r²SCAN predicts that Ti6Sn2O in I4/mmm, no. 139 has a DOS at the Fermi level of 0.70 per eV per atom.